Calculations on a 4-atom Co cluster on monolayer MoTe2 (lowest flat-lying form) with r2SCAN+rVV10 (remark: the flat form isn't level) yield a minimum intra-cluster Co-Co bond length of 2.28 Å, a d_min(Te_surf) of 2.42 Å, a total Bader charge of the cluster of 0.40 e, a cluster net spin magnetic moment from Hirshfeld analysis of 7.9 Bohr magnetons and a binding energy of the cluster to the surface, relative to the free cluster in the same frozen geometry (positive if bound) of 2.97 eV.